LaCu2Si2 (I4/mmm), (110) top surface, current along [1-11], single crystal with fully diffuse surfaces | r²SCAN + a Boltzmann size-effect model (remark: not checked against measurements; its bulk resistivity comes from a calculation that missed its lab check) | electrical resistivity as a 5 nm thin film at 295 K 24.2 micro-ohm cm | electrical resistivity as a 10 nm thin film at 295 K 18.6 micro-ohm cm | electrical resistivity as a 20 nm thin film at 295 K 15.5 micro-ohm cm
LuCu2 (Imma, No. 74), J ∥ [100] on (010), single crystal, Fuchs-Sondheimer-type diffuse surfaces with p = 0 | r²SCAN + a Boltzmann size-effect model (remark: not checked against measurements; its bulk resistivity comes from a calculation that missed its lab check) | electrical resistivity as a 5 nm thin film at 295 K 17.2 micro-ohm cm | electrical resistivity as a 10 nm thin film at 295 K 15.0 micro-ohm cm | electrical resistivity as a 20 nm thin film at 295 K 13.9 micro-ohm cm
Nb3B4 (Immm, No. 71), J ∥ [100] on (010), single crystal, Fuchs-Sondheimer-type diffuse surfaces with p = 0 | r²SCAN + a Boltzmann size-effect model (remark: not checked against measurements; its bulk resistivity comes from a calculation that missed its lab check) | electrical resistivity as a 5 nm thin film at 295 K 17.9 micro-ohm cm | electrical resistivity as a 10 nm thin film at 295 K 12.9 micro-ohm cm | electrical resistivity as a 20 nm thin film at 295 K 10.3 micro-ohm cm
Pd3Be (Cmcm, No. 63), J ∥ [1-10] on (110), single crystal, Fuchs-Sondheimer-type diffuse surfaces with p = 0 | r²SCAN + a Boltzmann size-effect model (remark: not checked against measurements; its bulk resistivity comes from a calculation that missed its lab check) | electrical resistivity as a 5 nm thin film at 295 K 16.4 micro-ohm cm | electrical resistivity as a 10 nm thin film at 295 K 11.3 micro-ohm cm | electrical resistivity as a 20 nm thin film at 295 K 8.48 micro-ohm cm